Crystal	Space group	Case	Method	Remark	Result
Co3Pd2Fe3	P3m1, trigonal	-	AM05	doubtful: it includes the strain energy of another functional's geometry	heat of formation 0.1 eV per atom
C6H10F6N2Si	P2/c, monoclinic	at 4 GPa	HSE06+D3	-	longest C bond length in the first coordination shell 1.442 Å; relative volume variation -13.34 %
Fe2Pt2Ni3	Cmmm	+1% uniaxial strain along [100]	r2SCAN meta-GGA	-	magnetization M 1.2 Bohr magnetons per atom
ordered Zn3Ga0.5Al0.5	Cmmm, orthorhombic	P4/mmm order	DFT (PBEsol)	-	density of states N(E) averaged over approximately EF ± 0.4 eV 0.287 states/eV per atom